{"compound": "Fe₂MnPt₃Ni₂", "space_group": "#65", "method": "WC", "density of electronic states g(E) within roughly 0.2 eV on either side of the Fermi level [states/eV per atom]": 0.934, "spin polarisation in the vicinity of the Fermi level [%]": -28.43, "largest atomic spin magnetic moment [Bohr magnetons]": 3.146}
{"compound": "Ce₂RuAlO₆", "space_group": "#123", "method": "PBEsol", "remark": "doubtful", "density of electronic states g(E) within roughly 0.2 eV on either side of the Fermi level [states/eV per atom]": 1.340}
{"compound": "HfWSe₄", "system": "sheet", "method": "PBEsol", "density of electronic states g(E) within roughly 0.2 eV on either side of the Fermi level [states/eV per atom]": 0.539}
{"compound": "GeSi₃C₆", "space_group": "#8", "method": "PBEsol+D3", "density of electronic states g(E) within roughly 0.2 eV on either side of the Fermi level [states/eV per atom]": 0.163}
{"compound": "Ti3ZrSi4", "space_group": "Pmmm", "method": "PBEsol", "density of electronic states g(E) within roughly 0.2 eV on either side of the Fermi level [states/eV per atom]": 0.569}
{"compound": "Mn₂Ni₄CdGa", "space_group": "#166", "system": "lattice parameters set to Mn₂Ni₄InGa values", "method": "vdW-DF-cx", "density of electronic states g(E) within roughly 0.2 eV on either side of the Fermi level [states/eV per atom]": 0.743, "spin polarisation in the vicinity of the Fermi level [%]": -36.90, "largest atomic spin magnetic moment [Bohr magnetons]": 3.445}
{"compound": "purple plague (AuAl₂)", "system": "under 3 GPa", "method": "PBE", "density of electronic states g(E) within roughly 0.2 eV on either side of the Fermi level [states/eV per atom]": 0.301, "mean Fermi velocity ⟨v_F⟩ [10⁵ m/s]": 11.00}
{"compound": "Pt₃Al", "space_group": "#221", "method": "r2SCAN+rVV10", "density of electronic states g(E) within roughly 0.2 eV on either side of the Fermi level [states/eV per atom]": 0.633, "mean Fermi velocity ⟨v_F⟩ [10⁵ m/s]": 4.018}
{"compound": "HfCoNiSi₂", "space_group": "#119", "system": "+1.5% (100) biaxial strain", "method": "PBE", "density of electronic states g(E) within roughly 0.2 eV on either side of the Fermi level [states/eV per atom]": 0.554, "spin polarisation in the vicinity of the Fermi level [%]": 11.43, "largest atomic spin magnetic moment [Bohr magnetons]": 0.538}
{"compound": "Pt₃PdSi₄", "space_group": "#6", "system": "uniaxial strain ε = +1.5% along [100]", "method": "r²SCAN", "density of electronic states g(E) within roughly 0.2 eV on either side of the Fermi level [states/eV per atom]": 0.235, "total energy per atom referenced to zero strain [meV per atom]": 1.863, "uniaxial stress σ (positive in tension) [GPa]": 2.582}
{"compound": "PdAuSn₂", "space_group": "#164", "system": "uniaxial strain ε = +1.5% along [0001]", "method": "rSCAN", "density of electronic states g(E) within roughly 0.2 eV on either side of the Fermi level [states/eV per atom]": 0.344, "mean Fermi velocity ⟨v_F⟩ [10⁵ m/s]": 9.701}
{"compound": "In2GaNAs2", "space_group": "P3m1", "method": "PBEsol", "density of electronic states g(E) within roughly 0.2 eV on either side of the Fermi level [states/eV per atom]": 0.109, "G_H [GPa]": 30.72, "Hill-averaged Young's modulus [GPa]": 80.85, "elastic constant C11 [GPa]": 116.2, "elastic constant C12 [GPa]": 48.98, "elastic constant C13 [GPa]": 45.08}
{"compound": "TiVO₄", "space_group": "#119", "system": "+4.5% shear deformation between [110] and [001]", "method": "r²SCAN", "density of electronic states g(E) within roughly 0.2 eV on either side of the Fermi level [states/eV per atom]": 0.497, "spin polarisation in the vicinity of the Fermi level [%]": 100, "largest atomic spin magnetic moment [Bohr magnetons]": 1.038}
{"compound": "NbPI", "space_group": "#187", "system": "under 2 GPa", "method": "rev-vdW-DF2", "density of electronic states g(E) within roughly 0.2 eV on either side of the Fermi level [states/eV per atom]": 0.629}
{"compound": "SbIn", "space_group": "#221", "system": "lattice parameters set to RhIn values", "method": "PBE", "density of electronic states g(E) within roughly 0.2 eV on either side of the Fermi level [states/eV per atom]": 0.402, "mean Fermi velocity ⟨v_F⟩ [10⁵ m/s]": 16.25, "Hill-averaged Young's modulus [GPa]": 139.4, "elastic constant C11 [GPa]": 349.8, "elastic constant C12 [GPa]": 328.2, "elastic constant C44 [GPa]": 115.9, "measured": "unstrained SbIn (zincblende, F-43m): Young's modulus 61.9 GPa (isotropic polycrystal average)"}
{"compound": "InTlSe₂", "space_group": "#140", "method": "PBEsol", "density of electronic states g(E) within roughly 0.2 eV on either side of the Fermi level [states/eV per atom]": 0.293}
{"compound": "CaGe2", "space_group": "P63mc", "system": "+2% biaxial strain in the (0001) plane", "method": "PBE", "density of electronic states g(E) within roughly 0.2 eV on either side of the Fermi level [states/eV per atom]": 0.126, "total energy per atom referenced to zero strain [meV per atom]": 6.268, "average of the two in-plane principal stresses (tension taken as positive) [GPa]": 2.016}
{"compound": "CoPd2Ni3", "space_group": "Amm2", "method": "PBE", "density of electronic states g(E) within roughly 0.2 eV on either side of the Fermi level [states/eV per atom]": 1.395, "spin polarisation in the vicinity of the Fermi level [%]": -76.54, "largest atomic spin magnetic moment [Bohr magnetons]": 1.931}
{"compound": "Au₄CoIn₂Sn", "space_group": "#25", "system": "lattice parameters set to Au₄AgIn₂Sn values", "method": "PBE", "density of electronic states g(E) within roughly 0.2 eV on either side of the Fermi level [states/eV per atom]": 0.948, "spin polarisation in the vicinity of the Fermi level [%]": -65.76, "largest atomic spin magnetic moment [Bohr magnetons]": 2.034}
{"compound": "MoPtSeTe₃", "space_group": "#156", "method": "r²SCAN", "density of electronic states g(E) within roughly 0.2 eV on either side of the Fermi level [states/eV per atom]": 0.495}
{"compound": "alpha′-FeCo", "method": "PBE", "remark": "doubtful", "density of electronic states g(E) within roughly 0.2 eV on either side of the Fermi level [states/eV per atom]": 0.719}
{"compound": "WReSe2Te2", "space_group": "P3m1", "method": "LDA", "density of electronic states g(E) within roughly 0.2 eV on either side of the Fermi level [states/eV per atom]": 0.590}
{"compound": "MnPdTe₂", "space_group": "#164", "system": "uniaxial strain ε = -0.5% along [0001]", "method": "PBE", "density of electronic states g(E) within roughly 0.2 eV on either side of the Fermi level [states/eV per atom]": 0.515, "spin polarisation in the vicinity of the Fermi level [%]": 16.01, "largest atomic spin magnetic moment [Bohr magnetons]": 3.421}
{"compound": "HfTiN₂", "space_group": "#123", "system": "under 2.5 GPa", "method": "WC", "density of electronic states g(E) within roughly 0.2 eV on either side of the Fermi level [states/eV per atom]": 0.388, "mean Fermi velocity ⟨v_F⟩ [10⁵ m/s]": 7.731}